Simulation summary

DD-PBE0 run on Si substituting for Hf at the (110) twin boundary in monoclinic HfO2, charge 0, one solute atom per 1.15 nm² (remark: not checked against measurements; the cut leaves faces that lie above the crystal's plain ones) finished: Rice-Wang change in work of separation per solute atom, solute left in its as-cleaved position (negative if embrittling) = -0.77 eV
DFT-r2SCAN run on RuAl(110) / SiO2(0001) α-quartz (O-terminated) coincidence interface containing interstitial C, one solute atom per 1.26 nm², matched at 10:6 surface cells, rotated by 0°, SiO2 strained by 1.1% and -1% (remark: this method missed its lab check; an idealized interface, with no sites tried inside the SiO2; the partner has distorted; may not be fully relaxed; the host has moments that may be an artifact; the interface was relaxed in a higher electronic state; the conductor would break within itself first; the fracture surfaces are metastable; the bare oxygen-rich face may have a lower form) finished: Rice-Wang strengthening energy per solute atom (positive = strengthening, negative = embrittling), solute remaining on the RuAl surface = -0.23 eV, change in Griffith work of interfacial separation due to the solute, per unit area, solute on the RuAl free surface after cleavage = -0.03 J m-2